First-principles data

Formula & Case & Functional & Remark & Reaction energy of filling the O vacancy (negative if favourable) (from ½Cl2, charge 0 when empty and +1 when filled, Fermi level at the conduction band minimum) [eV] & Reaction energy of filling the O vacancy (negative if favourable) (from ½Cl2, charge +2 when empty and +1 when filled, Fermi level at the conduction band minimum) [eV] \\
\hline
Cl_O in low-density a-InGaZnO4 (5.53 g/cm³) & at an O site originally bonded to Ga at 1.81 Å, Ga at 1.90 Å, In at 2.14 Å & HISS & a learned potential made the glass; not checked against measurements; one site in one model & -1.76 & -1.97 \\